First-principles data

With r²SCAN shifted to the HSE06 gap, we obtain for K4(H3PO4)(HSO4)2(SO4) (P1) an onset of direct absorption at 1 per μm of 8.66 eV, a calculated onset above band gap of 1.33 eV, an onset of direct absorption at 10 per μm of 9.56 eV, a direct absorption at 589 nm of 0.00 per μm and an efficiency of an ideal solar cell 0.5 μm thick by direct absorption of 0.0 %.

Calculations on Ba3Lu4O9 (R32) with r²SCAN shifted to the HSE06 gap yield an onset of direct absorption at 1 per μm of 4.79 eV, a calculated onset above band gap of 0.09 eV, an onset of direct absorption at 10 per μm of 5.07 eV, a direct absorption at 589 nm of 0.00 per μm and an efficiency of an ideal solar cell 0.5 μm thick by direct absorption of 0.0 %.